Formula & Space group & Case & Functional & Result \\
\hline
LaCoNiGa$_5$ & Imm2, No. 44 & - & WC & density of states within about 0.4 eV of the Fermi level 0.426 states/eV per atom \\
AcSBr & P4/nmm & -2.4% uniaxial strain along [001] & r2SCAN & volume 32 Å³ per atom \\